Simulation summary

* C54-TiSi$_2$, (0 1 0)-oriented surface, 10.2 Å film: RPBE density of states within about 0.2 eV of the Fermi energy 0.527 states/eV per atom
* WTiSi$_4$ (space group Amm2, orthorhombic), (0 1 0)-oriented surface, 5.0 Å film: RPBE density of states within about 0.2 eV of the Fermi energy 0.548 states/eV per atom
* AlNiMn (space group P6$_3$/mmc, hexagonal), (11$\bar{2}$0)-oriented surface, 8.3 Å film: DFT-LDA density of states within about 0.2 eV of the Fermi energy 0.933 states/eV per atom, spin polarisation in the vicinity of the Fermi level -36.49 %, largest on-site spin moment 3.332 μ_B
* LiZn3 (space group P63/mmc), (0001) surface, 6.6 Å film: DFT-LDA density of states within about 0.2 eV of the Fermi energy 0.376 states/eV per atom
* YbSi (space group Cmcm, orthorhombic), (0 0 1)-oriented surface, 11.5 Å film: r2SCAN meta-GGA density of states within about 0.2 eV of the Fermi energy 0.192 states/eV per atom
* ordered Zr$_{0.5}$Ti$_{0.5}$Si (space group Pmn2$_1$, orthorhombic), (0 1 0)-oriented surface, 13.4 Å film: PBE+rVV10L density of states within about 0.2 eV of the Fermi energy 0.574 states/eV per atom
* WHf (space group Cmmm, orthorhombic), (1 0 0)-oriented surface, 6.7 Å film: DFT-LDA density of states within about 0.2 eV of the Fermi energy 1.465 states/eV per atom
* anti-NiAs-type NbN: DFT (PBE) density of states within about 0.2 eV of the Fermi energy 0.205 states/eV per atom, mean Fermi speed 4.490 10⁵ m/s